Calculated properties

InAl4BN6 (space group Cm, monoclinic) / DFT (r2SCAN) / formation energy -1.08 eV/atom
SrGaTaSe5 (space group C2/c) / DFT-PBEsol / formation energy -0.89 eV/atom